DFT results

Formula	Symmetry	Theory	Average volume per atom [A^3/atom]
Li2Mn5Si4O14	P1	PBE+U	11.9